Simulation summary

Task: estimate the PBEsol+SOC result for Co6UGe6 (space group P6/mmm) (remark: doubtful).
Answer: magnetization M 0.00 μ_B/atom

Task: estimate the TM result for Rh2CaO6 (space group P-31m) (in the SrRh2O6 lattice).
Answer: magnetization M 0.44 μ_B/atom